Relaxed structures from a DFT study of the reaction O-H* + La(iPrCp)3 → O-La(iPrCp)2* + iPrCpH (first ligand exchange) on α-cristobalite SiO2(101) with 4.9 single silanols per nm²

They can include metastable forms, forms that only their symmetry keeps from distorting, and reference structures, such as a clean host or a free molecule. Many lattices were held, and may come from another functional. Learned potentials proposed many of the starting structures, and made any amorphous part.

A slab (24 C, 49 H, 1 La, 64 O and 32 Si atoms), relaxed in r2SCAN+rVV10 with the first 40 atoms held:
170
Lattice="12.8567 0 0 -2.0524 12.6918 0 0 0 27.5" pbc="T T F"
H 7.08 2.814 6
H 3.353 5.987 6
H -0.375 9.16 6
H 8.755 12.333 6
H 1.73 0.184 6.474
H 10.859 3.357 6.474
H 7.132 6.53 6.474
H 3.405 9.703 6.474
O 5.86 1.102 7.332
O 2.133 4.275 7.332
O 11.262 7.448 7.332
O 7.535 10.621 7.332
Si 6.589 2.542 7.355
Si 2.862 5.715 7.355
Si -0.866 8.888 7.355
Si 8.264 12.061 7.355
Si 2.254 0.294 7.843
O 9.266 0.518 7.774
Si 11.383 3.467 7.843
O 5.539 3.691 7.774
Si 7.656 6.64 7.843
O 1.812 6.864 7.774
Si 3.929 9.813 7.843
O 10.942 10.037 7.774
O 0 2.816 7.898
O 9.129 5.989 7.898
O 5.402 9.162 7.898
O 1.675 12.335 7.898
Si 5.232 0.017 8.345
O 2.383 1.84 8.29
Si 1.505 3.19 8.345
O 11.512 5.013 8.29
Si 10.634 6.363 8.345
O 7.785 8.186 8.29
Si 6.907 9.536 8.345
O 4.058 11.358 8.29
O 7.806 2.577 8.414
O 4.078 5.75 8.414
O 0.351 8.923 8.414
O 9.48 12.096 8.414
Si 5.382 4.895 8.847
Si 9.099 1.718 8.851
O 10.409 2.666 8.869
O 6.681 5.853 8.866
Si 1.652 8.066 8.856
O 2.955 9.021 8.865
Si 10.779 11.238 8.855
O -0.774 12.194 8.867
O 5.283 0.672 9.814
O 10.658 7.008 9.818
O 6.934 10.173 9.827
O 1.499 3.787 9.856
O 8.837 1.141 10.337
O 5.207 4.314 10.343
O 1.475 7.501 10.361
O 10.587 10.666 10.356
O 1.78 11.636 11.149
Si 4.603 0.367 11.235
O 9.267 5.271 11.216
O 5.509 8.473 11.235
O 0.04 2.147 11.302
Si 0.866 3.543 11.328
Si 10.007 6.714 11.261
Si 6.282 9.897 11.271
O 3.554 1.542 11.586
O 8.953 7.891 11.608
O 5.245 11.083 11.625
O -0.099 4.772 11.729
Si 9.36 1.298 11.86
Si 5.706 4.508 11.87
Si 1.959 7.705 11.896
Si 11.061 10.843 11.896
O 10.816 0.614 11.982
O 7.179 3.902 12.11
O 3.43 7.085 12.136
O -0.303 10.268 12.113
O 9.528 2.848 12.278
O 5.8 6.064 12.285
O 2.084 9.273 12.28
Si 1.245 10.647 12.326
O -1.717 12.399 12.331
O 5.747 0.389 12.377
Si 12.319 1.07 12.364
O 2.048 3.48 12.439
Si 8.734 4.253 12.374
O 11.175 6.77 12.368
Si 4.979 7.449 12.383
O 7.447 9.915 12.393
Si 3.409 2.67 12.734
O 8.33 0.52 12.843
O 4.643 3.703 12.785
Si -0.364 5.948 12.824
Si 8.752 9.023 12.751
O 10.038 10.004 12.831
Si 5.008 12.217 12.757
O 0.914 6.943 12.856
O 1.48 11.428 13.746
O 12.421 1.797 13.807
O 8.969 4.969 13.814
O 5.204 8.139 13.845
H 3.275 0.927 14.138
H 2.392 11.394 14.078
O 3.359 1.895 14.188
H 9.851 4.887 14.205
H 6.111 8.094 14.184
O 8.392 8.32 14.175
O 4.627 11.515 14.18
O -0.762 5.385 14.283
H 8.765 7.447 14.349
H 4.976 10.631 14.347
H 6.362 2.486 14.394
H 2.809 5.122 14.39
H 12.247 1.294 14.61
H -0.065 5.015 14.86
H 0.956 3.243 15.001
H 5.678 5.026 14.991
H 1.398 0.119 15.166
C 6.326 2.925 15.384
C 2.443 4.875 15.379
H -1.68 10.593 15.48
C 1.434 3.924 15.696
C 5.969 4.255 15.694
H 0.051 10.523 15.842
H 9.849 12.631 15.973
C -0.901 10.943 16.167
H 2.059 11.979 16.198
C -0.85 12.476 16.198
C 12.698 0.333 16.619
H -0.187 1.428 16.608
C 6.624 2.261 16.592
C 2.856 5.482 16.582
H 6.937 1.228 16.682
La 3.803 2.753 16.672
H 3.603 6.26 16.663
C 1.632 12.594 16.98
C 2.313 0.263 17.1
C 1.241 3.959 17.096
C 6.049 4.406 17.097
H -1.122 10.554 17.166
H 12.449 0.014 17.635
H 5.857 5.322 17.642
C 6.454 3.171 17.665
H 0.53 3.363 17.652
C 2.127 4.912 17.655
C 4.38 0.381 18.108
H 5.431 0.237 18.309
C 2.189 0.997 18.3
H 1.273 1.405 18.705
H 8.854 2.344 18.654
C 3.463 1.084 18.917
H 2.929 7.313 18.863
H 4.213 6.11 19.05
C 6.799 2.91 19.106
H 8.648 4.045 19.088
C 2.192 5.292 19.115
H 0.463 6.597 19.07
H 6.514 1.877 19.346
C 8.315 3.028 19.315
C 3.212 6.393 19.384
H 0.069 4.926 19.486
C 0.809 5.717 19.621
H 2.49 4.404 19.697
H 3.679 1.557 19.868
H 4.975 3.777 19.937
H 6.356 4.879 19.912
C 6.06 3.837 20.068
H 8.588 2.798 20.35
H 3.264 6.615 20.453
H 0.847 5.97 20.685
H 6.289 3.582 21.106

A slab (16 C, 37 H, 1 La, 64 O and 32 Si atoms), relaxed in r2SCAN+rVV10 with the first 40 atoms held:
150
Lattice="12.8567 0 0 -2.0524 12.6918 0 0 0 27.5" pbc="T T F"
H 7.08 2.814 6
H 3.353 5.987 6
H -0.375 9.16 6
H 8.755 12.333 6
H 1.73 0.184 6.474
H 10.859 3.357 6.474
H 7.132 6.53 6.474
H 3.405 9.703 6.474
O 5.86 1.102 7.332
O 2.133 4.275 7.332
O 11.262 7.448 7.332
O 7.535 10.621 7.332
Si 6.589 2.542 7.355
Si 2.862 5.715 7.355
Si -0.866 8.888 7.355
Si 8.264 12.061 7.355
Si 2.254 0.295 7.843
O 9.267 0.518 7.773
Si 11.383 3.467 7.843
O 5.539 3.691 7.773
Si 7.656 6.64 7.843
O 1.812 6.864 7.773
Si 3.929 9.813 7.843
O 10.941 10.037 7.773
O 0 2.816 7.898
O 9.129 5.989 7.898
O 5.402 9.162 7.898
O 1.675 12.335 7.898
Si 5.232 0.017 8.345
O 2.383 1.84 8.29
Si 1.505 3.19 8.345
O 11.512 5.013 8.29
Si 10.634 6.363 8.345
O 7.785 8.186 8.29
Si 6.907 9.536 8.345
O 4.058 11.358 8.29
O 7.806 2.577 8.414
O 4.078 5.75 8.414
O 0.351 8.923 8.414
O 9.481 12.096 8.414
Si 1.646 8.064 8.847
Si 9.106 1.72 8.852
O 10.408 2.677 8.863
Si 5.379 4.892 8.851
O 6.679 5.85 8.866
O 2.955 9.012 8.869
Si 10.783 11.24 8.854
O -0.774 12.197 8.864
O 5.249 0.631 9.838
O 1.524 3.82 9.829
O 10.633 7.017 9.822
O 6.953 10.171 9.828
O 8.915 1.152 10.347
O 5.189 4.31 10.345
O 1.395 7.471 10.329
O 10.618 10.667 10.359
O 0.059 2.138 11.23
O 9.19 5.328 11.219
O 5.454 8.535 11.198
Si 4.588 0.378 11.288
Si 0.846 3.555 11.265
Si 9.967 6.747 11.262
Si 6.226 9.967 11.25
O 1.725 11.661 11.258
O 5.236 11.191 11.548
O 3.571 1.6 11.605
O -0.181 4.76 11.593
O 8.922 7.928 11.633
Si 9.36 1.36 11.891
Si 5.649 4.53 11.882
Si 1.89 7.658 11.854
Si 11.067 10.87 11.903
O 3.367 7.022 12.021
O 10.832 0.743 12.144
O 7.121 3.938 12.155
O 5.754 6.107 12.237
O 2.036 9.214 12.246
O -0.325 10.268 12.205
O 9.5 2.928 12.272
Si 4.894 7.469 12.276
O -1.707 12.429 12.311
O 5.713 0.377 12.442
Si 12.376 1.124 12.386
O 2.001 3.574 12.398
Si 8.672 4.307 12.377
O 11.137 6.766 12.381
O 7.365 9.946 12.421
Si 1.24 10.615 12.405
Si 3.337 2.726 12.747
Si -0.413 5.879 12.742
Si 8.705 9.084 12.741
O 8.292 0.603 12.82
O 4.592 3.747 12.823
O 0.869 6.868 12.832
O 9.987 10.062 12.806
Si 5.009 12.22 12.816
O 5.084 8.211 13.72
O -0.264 1.851 13.832
O 8.901 5.029 13.824
O 1.54 11.249 13.874
H 0.614 1.754 14.225
O 3.015 2.025 14.182
H 9.806 4.997 14.168
O -0.771 5.154 14.155
O 8.36 8.428 14.203
H 2.471 11.219 14.153
O 4.854 11.418 14.169
H -0.456 4.249 14.28
H 8.521 7.481 14.317
H 3.45 1.186 14.374
H 4.442 8.025 14.439
H 3.938 5.858 14.77
H 9.287 11.194 14.798
H 9.469 0.404 14.966
H 6.468 6.42 14.995
H 10.722 9.511 15.39
H 2.879 8.025 15.543
La 6.129 9.984 15.466
C 8.594 11.323 15.618
H 4.247 4.426 15.734
C 7.625 12.345 15.715
C 3.993 5.487 15.8
H 6.711 4.989 15.993
C 6.434 6.047 16.025
H 2.996 5.576 16.239
C 3.627 8.423 16.224
C 10.798 9.45 16.478
C 5.036 6.239 16.624
H 7.194 6.573 16.613
H 2.857 10.488 16.569
H 8.942 8.439 16.738
H 11.407 8.576 16.725
C 4.683 7.693 16.831
C 3.58 9.717 16.801
H -1.532 10.343 16.829
C 8.558 10.544 16.809
C 6.964 12.197 16.95
C 9.423 9.35 17.138
H 8.219 0.135 17.325
H 5.052 5.78 17.623
C 7.548 11.1 17.626
C 5.292 8.558 17.772
C 4.593 9.792 17.772
H 6.112 8.292 18.43
H 4.793 10.637 18.417
C 9.566 9.15 18.645
H 7.27 10.751 18.611
H 10.199 8.284 18.857
H 8.6 8.983 19.129
H 10.025 10.029 19.107

A slab (16 C, 37 H, 1 La, 64 O and 32 Si atoms), relaxed in r2SCAN+rVV10 with the first 40 atoms held:
150
Lattice="12.8567 0 0 -2.0524 12.6918 0 0 0 27.5" pbc="T T F"
H 7.08 2.814 6
H 3.353 5.987 6
H -0.375 9.16 6
H 8.755 12.333 6
H 1.73 0.184 6.474
H 10.859 3.357 6.474
H 7.132 6.53 6.474
H 3.405 9.703 6.474
O 5.86 1.102 7.332
O 2.133 4.275 7.332
O 11.262 7.448 7.332
O 7.535 10.621 7.332
Si 6.589 2.542 7.355
Si 2.862 5.715 7.355
Si -0.866 8.888 7.355
Si 8.264 12.061 7.355
Si 2.254 0.295 7.843
O 9.267 0.518 7.773
Si 11.383 3.467 7.843
O 5.539 3.691 7.773
Si 7.656 6.64 7.843
O 1.812 6.864 7.773
Si 3.929 9.813 7.843
O 10.941 10.037 7.773
O 0 2.816 7.898
O 9.129 5.989 7.898
O 5.402 9.162 7.898
O 1.675 12.335 7.898
Si 5.232 0.017 8.345
O 2.383 1.84 8.29
Si 1.505 3.19 8.345
O 11.512 5.013 8.29
Si 10.634 6.363 8.345
O 7.785 8.186 8.29
Si 6.907 9.536 8.345
O 4.058 11.358 8.29
O 7.806 2.577 8.414
O 4.078 5.75 8.414
O 0.351 8.923 8.414
O 9.481 12.096 8.414
Si 1.646 8.064 8.847
Si 9.106 1.72 8.853
O 10.408 2.677 8.863
Si 5.379 4.891 8.852
O 6.679 5.851 8.866
O 2.955 9.012 8.869
Si 10.783 11.24 8.854
O -0.774 12.197 8.864
O 5.245 0.628 9.84
O 1.527 3.826 9.826
O 10.629 7.014 9.824
O 6.955 10.179 9.824
O 8.911 1.148 10.346
O 5.195 4.308 10.348
O 1.394 7.469 10.327
O 10.62 10.669 10.359
O 0.063 2.141 11.218
O 9.182 5.329 11.226
O 5.442 8.542 11.172
Si 6.214 9.973 11.238
Si 4.588 0.387 11.294
Si 0.844 3.561 11.259
Si 9.962 6.747 11.263
O 1.714 11.675 11.273
O 5.224 11.194 11.538
O 3.584 1.62 11.612
O -0.187 4.764 11.584
O 8.92 7.933 11.631
Si 9.357 1.354 11.89
Si 5.648 4.542 11.886
Si 1.886 7.66 11.854
Si 11.064 10.875 11.905
O 3.364 7.027 12.024
O 10.836 0.748 12.133
O 7.115 3.947 12.177
O 5.756 6.123 12.221
O 2.028 9.218 12.24
O -0.331 10.271 12.217
O 9.49 2.923 12.267
Si 4.892 7.481 12.259
O -1.709 12.435 12.311
O 5.715 0.381 12.447
Si 12.379 1.133 12.377
O 1.996 3.582 12.395
Si 8.671 4.305 12.387
O 11.132 6.769 12.382
O 7.351 9.949 12.413
Si 1.235 10.618 12.413
Si -0.418 5.88 12.736
Si 8.695 9.094 12.729
O 8.298 0.588 12.821
Si 3.336 2.745 12.751
O 4.582 3.779 12.834
O 0.864 6.869 12.83
O 9.976 10.07 12.803
Si 5.006 12.213 12.817
O 5.095 8.248 13.687
O -0.26 1.868 13.818
O 8.923 5.014 13.834
O 1.538 11.236 13.888
O -0.777 5.146 14.145
H 0.62 1.774 14.21
O 3.009 2.049 14.186
H 9.833 4.971 14.167
O 8.321 8.447 14.191
H 2.469 11.209 14.166
O 4.852 11.403 14.165
H -0.468 4.238 14.264
H 3.465 1.226 14.398
H 8.612 7.546 14.382
H 4.529 7.995 14.44
H 8.958 11.844 14.383
H 6.632 6.377 14.942
H 8.925 0.601 15.249
H 4.17 6.126 15.217
H 10.261 9.648 15.323
C 8.457 11.73 15.337
H 6.217 4.723 15.391
La 6.218 9.997 15.426
H 2.891 8.413 15.636
C 6.214 5.759 15.742
C 7.377 12.514 15.802
C 4.803 6.208 16.118
C 3.731 8.577 16.306
H -1.441 11.619 16.268
C 10.044 9.931 16.358
C 8.824 10.811 16.357
H 6.884 5.816 16.606
C 4.744 7.633 16.612
H 4.158 4.237 16.774
H 8.984 8.082 16.846
H -0.692 10.114 16.832
C -1.602 10.722 16.872
H 10.738 8.011 17.1
C 3.929 9.73 17.103
H 3.305 10.615 17.108
C 7.041 12.061 17.092
C 4.2 5.26 17.161
C 9.857 8.655 17.178
H 3.19 5.571 17.437
C 7.933 11.013 17.434
C 5.578 8.224 17.595
H 6.247 12.452 17.717
C 5.055 9.499 17.917
H -1.762 11.037 17.907
H 4.811 5.26 18.069
H 6.43 7.753 18.073
H 9.713 8.886 18.238
H 7.944 10.473 18.373
H 5.448 10.175 18.662

A slab (16 C, 37 H, 1 La, 64 O and 32 Si atoms), relaxed in r2SCAN+rVV10 with the first 40 atoms held:
150
Lattice="12.8567 0 0 -2.0524 12.6918 0 0 0 27.5" pbc="T T F"
H 7.08 2.814 6
H 3.353 5.987 6
H -0.375 9.16 6
H 8.755 12.333 6
H 1.73 0.184 6.474
H 10.859 3.357 6.474
H 7.132 6.53 6.474
H 3.405 9.703 6.474
O 5.86 1.102 7.332
O 2.133 4.275 7.332
O 11.262 7.448 7.332
O 7.535 10.621 7.332
Si 6.589 2.542 7.355
Si 2.862 5.715 7.355
Si -0.866 8.888 7.355
Si 8.264 12.061 7.355
Si 2.254 0.295 7.843
O 9.267 0.518 7.773
Si 11.383 3.467 7.843
O 5.539 3.691 7.773
Si 7.656 6.64 7.843
O 1.812 6.864 7.773
Si 3.929 9.813 7.843
O 10.941 10.037 7.773
O 0 2.816 7.898
O 9.129 5.989 7.898
O 5.402 9.162 7.898
O 1.675 12.335 7.898
Si 5.232 0.017 8.345
O 2.383 1.84 8.29
Si 1.505 3.19 8.345
O 11.512 5.013 8.29
Si 10.634 6.363 8.345
O 7.785 8.186 8.29
Si 6.907 9.536 8.345
O 4.058 11.358 8.29
O 7.806 2.577 8.414
O 4.078 5.75 8.414
O 0.351 8.923 8.414
O 9.481 12.096 8.414
Si 9.1 1.721 8.845
Si 5.381 4.891 8.85
Si 1.647 8.065 8.849
O 10.411 2.668 8.866
O 6.68 5.852 8.866
O 2.956 9.013 8.868
Si 10.781 11.239 8.855
O -0.774 12.196 8.866
O 5.249 0.632 9.839
O 1.531 3.785 9.846
O 10.655 7.019 9.82
O 6.98 10.169 9.828
O 8.834 1.157 10.327
O 5.206 4.309 10.345
O 1.413 7.479 10.338
O 10.602 10.67 10.359
O 9.273 5.273 11.201
O 5.46 8.532 11.17
Si 6.252 9.949 11.245
Si 4.613 0.379 11.302
O 0.115 2.133 11.343
Si 0.912 3.541 11.315
Si 10.009 6.712 11.259
O 1.738 11.667 11.262
O -0.112 4.753 11.632
O 8.931 7.864 11.634
O 5.274 11.174 11.552
O 3.613 1.603 11.653
Si 9.358 1.321 11.844
O 10.83 0.656 11.932
Si 5.697 4.541 11.871
Si 1.917 7.671 11.862
Si 11.061 10.844 11.904
O 3.394 7.029 12.03
O 7.171 3.94 12.123
O 5.804 6.122 12.211
O -0.32 10.248 12.161
O 9.537 2.875 12.267
Si 4.925 7.469 12.26
O 2.056 9.228 12.255
O 5.753 0.349 12.439
Si 12.324 1.077 12.382
O 2.077 3.565 12.433
Si 8.728 4.267 12.359
O 11.176 6.755 12.377
O 7.384 9.884 12.427
Si 1.235 10.617 12.395
O -1.737 12.391 12.362
Si 8.729 9.022 12.738
O 8.338 0.569 12.828
Si 3.426 2.735 12.804
O 4.652 3.793 12.84
Si -0.369 5.885 12.759
O 0.902 6.886 12.849
O 10.003 10.003 12.805
Si 5.043 12.197 12.821
O 5.139 8.227 13.696
O 12.364 1.785 13.848
O 8.958 4.994 13.805
O 1.461 11.259 13.873
H 8.526 12.06 13.927
H 9.867 4.972 14.143
O -0.746 5.182 14.18
O 8.396 8.356 14.202
H 2.38 11.299 14.179
O 4.909 11.394 14.176
H 3.078 1.154 14.347
O 3.32 2.083 14.278
H 8.525 7.401 14.289
H -0.358 4.317 14.362
H 4.605 7.931 14.451
H 11.967 1.273 14.567
H 6.599 6.351 14.94
C 8.364 11.906 14.985
H 4.142 6.226 15.341
La 6.317 10.018 15.376
H 8.795 0.669 15.457
H 6.127 4.733 15.458
H 9.779 10.254 15.466
H 3.007 8.592 15.735
C 6.192 5.777 15.776
C 8.996 10.925 15.791
C 7.413 12.579 15.788
C 4.824 6.303 16.207
C 3.865 8.722 16.389
H 6.905 5.827 16.606
C 4.849 7.741 16.669
H 4.132 4.379 16.951
C 8.432 10.971 17.083
C 7.451 12 17.072
H 8.883 8.25 17.242
C 4.136 9.873 17.164
H 3.554 10.786 17.173
C 4.231 5.409 17.303
H 10.466 9.028 17.355
H 3.248 5.771 17.614
C 5.742 8.307 17.615
C 9.529 8.851 17.891
C 5.286 9.608 17.936
H 6.851 12.305 17.921
H 6.586 7.804 18.07
H 4.883 5.414 18.182
C 8.867 10.171 18.282
H 10.721 11.248 18.609
H 5.732 10.275 18.659
H 9.764 8.257 18.779
H 7.976 9.94 18.881
C 9.811 10.998 19.163
H 9.34 11.933 19.475
H 10.1 10.44 20.059

A slab (16 C, 37 H, 1 La, 64 O and 32 Si atoms), relaxed in r2SCAN+rVV10 with the first 40 atoms held:
150
Lattice="12.8567 0 0 -2.0524 12.6918 0 0 0 27.5" pbc="T T F"
H 7.08 2.814 6
H 3.353 5.987 6
H -0.375 9.16 6
H 8.755 12.333 6
H 1.73 0.184 6.474
H 10.859 3.357 6.474
H 7.132 6.53 6.474
H 3.405 9.703 6.474
O 5.86 1.102 7.332
O 2.133 4.275 7.332
O 11.262 7.448 7.332
O 7.535 10.621 7.332
Si 6.589 2.542 7.355
Si 2.862 5.715 7.355
Si -0.866 8.888 7.355
Si 8.264 12.061 7.355
Si 2.254 0.294 7.843
O 9.266 0.518 7.774
Si 11.383 3.467 7.843
O 5.539 3.691 7.774
Si 7.656 6.64 7.843
O 1.812 6.864 7.774
Si 3.929 9.813 7.843
O 10.942 10.037 7.774
O 0 2.816 7.898
O 9.129 5.989 7.898
O 5.402 9.162 7.898
O 1.675 12.335 7.898
Si 5.232 0.017 8.345
O 2.383 1.84 8.29
Si 1.505 3.19 8.345
O 11.512 5.013 8.29
Si 10.634 6.363 8.345
O 7.785 8.186 8.29
Si 6.907 9.536 8.345
O 4.058 11.358 8.29
O 7.806 2.577 8.414
O 4.078 5.75 8.414
O 0.351 8.923 8.414
O 9.48 12.096 8.414
Si 9.1 1.721 8.845
Si 5.38 4.892 8.85
O 10.411 2.668 8.867
O 6.68 5.852 8.867
Si 1.649 8.065 8.851
O 2.957 9.015 8.869
Si 10.781 11.24 8.854
O -0.774 12.195 8.867
O 5.26 0.635 9.838
O 1.531 3.786 9.846
O 10.651 7.018 9.822
O 6.975 10.159 9.832
O 8.833 1.157 10.325
O 5.194 4.309 10.344
O 1.432 7.483 10.344
O 10.593 10.666 10.355
O 9.274 5.269 11.202
O 5.476 8.518 11.209
O 1.744 11.659 11.237
Si 4.616 0.371 11.295
O 0.115 2.134 11.344
Si 0.915 3.541 11.317
Si 10.009 6.708 11.264
Si 6.258 9.941 11.255
O 3.609 1.59 11.644
O -0.103 4.756 11.64
O 5.272 11.163 11.553
O 8.93 7.856 11.651
Si 9.36 1.319 11.841
O 10.832 0.653 11.925
Si 5.694 4.523 11.869
Si 1.928 7.679 11.871
Si 11.063 10.842 11.895
O 7.171 3.919 12.097
O 3.402 7.039 12.067
O -0.319 10.24 12.137
O 5.804 6.097 12.231
O 9.54 2.872 12.271
Si 4.941 7.454 12.299
O 2.062 9.237 12.263
O -1.731 12.389 12.349
O 5.747 0.33 12.443
Si 12.326 1.074 12.379
O 2.083 3.558 12.431
Si 8.722 4.258 12.353
O 11.177 6.749 12.381
O 7.399 9.897 12.427
Si 1.231 10.622 12.376
Si 8.736 9.025 12.745
O 8.336 0.566 12.82
Si 3.425 2.716 12.801
O 4.659 3.764 12.838
Si -0.362 5.889 12.766
O 10.014 10 12.807
Si 5.046 12.189 12.819
O 0.902 6.899 12.85
O 5.186 8.187 13.745
O 12.367 1.77 13.849
O 8.924 4.987 13.802
O 1.433 11.29 13.848
H 8.559 12.042 13.872
H 2.351 11.371 14.148
H 9.825 4.961 14.159
O -0.726 5.195 14.192
O 8.408 8.379 14.221
O 4.93 11.39 14.178
H 3.033 1.132 14.324
O 3.314 2.051 14.269
H 8.471 7.416 14.29
H -0.32 4.341 14.387
H 4.639 7.927 14.502
H 11.959 1.253 14.56
C 8.411 11.938 14.938
H 8.838 0.713 15.359
La 6.379 10.069 15.399
H 9.835 10.312 15.48
C 7.463 12.642 15.718
C 9.054 10.996 15.781
H 3.236 8.278 15.865
H 2.493 10.749 16.273
H 4.273 12.496 16.435
H 5.437 6.8 16.466
C 4.078 8.579 16.485
C 5.212 7.799 16.821
C 7.514 12.12 17.027
C 8.502 11.102 17.076
C 4.142 9.804 17.192
C 3.063 10.853 17.206
H 4.849 0.313 17.266
C 3.612 12.276 17.279
H 9.116 8.425 17.36
H 10.646 9.298 17.468
C 5.983 8.539 17.74
H 6.917 12.46 17.864
C 9.71 9.089 17.996
C 5.321 9.77 17.974
H 6.903 8.211 18.207
H 4.172 12.429 18.207
H 1.67 9.587 18.308
C 8.969 10.385 18.313
H 1.269 11.316 18.349
C 2.091 10.594 18.364
H 10.756 11.585 18.584
H 5.649 10.538 18.661
H 9.962 8.55 18.912
H 8.088 10.14 18.922
C 9.862 11.308 19.152
H 2.612 10.687 19.322
H 9.337 12.227 19.423
H 10.183 10.81 20.072

A slab (16 C, 37 H, 1 La, 64 O and 32 Si atoms), relaxed in r2SCAN+rVV10 with the first 40 atoms held:
150
Lattice="12.8567 0 0 -2.0524 12.6918 0 0 0 27.5" pbc="T T F"
H 7.08 2.814 6
H 3.353 5.987 6
H -0.375 9.16 6
H 8.755 12.333 6
H 1.73 0.184 6.474
H 10.859 3.357 6.474
H 7.132 6.53 6.474
H 3.405 9.703 6.474
O 5.86 1.102 7.332
O 2.133 4.275 7.332
O 11.262 7.448 7.332
O 7.535 10.621 7.332
Si 6.589 2.542 7.355
Si 2.862 5.715 7.355
Si -0.866 8.888 7.355
Si 8.264 12.061 7.355
Si 2.254 0.295 7.843
O 9.267 0.518 7.773
Si 11.383 3.467 7.843
O 5.539 3.691 7.773
Si 7.656 6.64 7.843
O 1.812 6.864 7.773
Si 3.929 9.813 7.843
O 10.941 10.037 7.773
O 0 2.816 7.898
O 9.129 5.989 7.898
O 5.402 9.162 7.898
O 1.675 12.335 7.898
Si 5.232 0.017 8.345
O 2.383 1.84 8.29
Si 1.505 3.19 8.345
O 11.512 5.013 8.29
Si 10.634 6.363 8.345
O 7.785 8.186 8.29
Si 6.907 9.536 8.345
O 4.058 11.358 8.29
O 7.806 2.577 8.414
O 4.078 5.75 8.414
O 0.351 8.923 8.414
O 9.481 12.096 8.414
Si 9.105 1.723 8.836
O 10.41 2.675 8.867
Si 5.38 4.891 8.851
O 6.68 5.85 8.865
Si 1.651 8.066 8.862
O 2.956 9.019 8.866
Si 10.774 11.239 8.851
O -0.773 12.186 8.869
O 5.259 0.617 9.848
O 1.541 3.815 9.83
O 10.698 7.013 9.816
O 6.917 10.153 9.839
O 8.883 1.142 10.318
O 5.219 4.284 10.341
O 10.503 10.693 10.348
O 1.46 7.521 10.375
O 9.227 5.322 11.176
Si 10.017 6.734 11.241
Si 4.629 0.368 11.315
O 0.161 2.098 11.265
Si 0.912 3.535 11.284
O 5.468 8.529 11.312
Si 6.273 9.934 11.303
O 1.765 11.655 11.298
O -0.138 4.719 11.619
O 8.984 7.926 11.569
O 3.613 1.585 11.651
O 5.305 11.166 11.661
Si 9.42 1.36 11.82
Si 5.711 4.514 11.866
Si 1.927 7.691 11.923
O -0.346 10.185 11.945
Si 11.04 10.829 11.867
O 10.873 0.674 11.99
O 7.19 3.911 12.138
O 3.402 7.076 12.139
O 9.605 2.924 12.197
O 5.805 6.083 12.209
Si 8.745 4.284 12.328
Si 12.397 1.079 12.358
O 2.079 3.57 12.397
O 11.159 6.721 12.387
Si 4.949 7.444 12.405
O 2.001 9.239 12.384
O 7.462 9.917 12.409
Si 1.154 10.611 12.383
O -1.693 12.371 12.358
O 5.776 0.367 12.454
Si -0.377 5.854 12.748
Si 8.762 9.021 12.737
O 8.36 0.68 12.815
Si 3.407 2.728 12.786
O 4.686 3.726 12.838
O 0.887 6.853 12.845
O 10.036 10.013 12.848
Si 5.098 12.268 12.841
O 12.524 1.861 13.779
O 9.011 4.967 13.792
O 5.142 8.001 13.914
O 1.196 11.261 13.872
H 0.831 12.149 13.971
H 9.944 4.974 14.069
O 8.445 8.244 14.138
O 3.138 2.04 14.224
O -0.752 5.125 14.162
H 8.697 7.311 14.178
H 6.051 8.184 14.185
H -0.374 4.245 14.295
O 5.097 11.667 14.312
H 8.439 12.143 14.309
H 12.098 1.445 14.544
H 5.997 2.097 14.589
H 3.84 2.03 14.892
H 9.876 2.032 14.852
H 6.213 4.476 14.956
C 8.366 12.593 15.294
H 10.665 10.653 15.412
H 2.575 12.642 15.478
C 10.084 1.253 15.579
C 5.915 1.773 15.622
H 7.019 5.717 15.919
H 8.357 9.886 15.871
C 6.469 4.772 15.975
C 5.172 0.658 16.092
H 8.223 3.572 16.081
La 5.739 12.553 16.231
H 10.651 9.2 16.42
C 10.385 10.261 16.392
H 5.535 4.946 16.519
C 8.506 11.9 16.519
C 6.556 2.395 16.73
C 7.311 3.702 16.68
C 8.886 10.45 16.65
C 10.037 1.399 16.984
H 10.972 10.787 17.152
C 5.382 0.563 17.482
H 9.825 2.315 17.518
C 10.32 0.142 17.561
C 6.236 1.627 17.873
H 8.302 5.106 17.995
H 8.713 8.788 18.03
C 8.5 9.859 18.004
C 7.714 4.187 18.069
H 2.889 12.517 18.143
H 7.433 9.989 18.223
H 8.311 3.449 18.611
H 8.316 12.628 18.623
H 6.826 4.402 18.672
H 9.062 10.331 18.815
H 6.547 1.843 18.887
